First-principles data

the reaction Mo(NH2)I3* → MoI3* + NH2* on Mo/N-terminated β-Mo2N(001); RPBE//rev-vdW-DF2 (remark: the program warned about an electronic state; close to its periodic image, so may depend on the cell's size; further bonds break past the saddle); E<sub>a</sub> from the adsorbed reactant 0.98 eV
HBr/m-HfO<sub>2</sub>(-111) at a coverage of 5.3 HBr per nm², starting from the clean surface, removal of one surface atom as HfBr4(g), 1.31 nm² cell; r2SCAN+rVV10 (remark: not checked against measurements; a rebuilt layer, which a real surface needn't reach; an upper bound); lowest removal energy found among the sites, with any ligands supplied by the surface 5.82 eV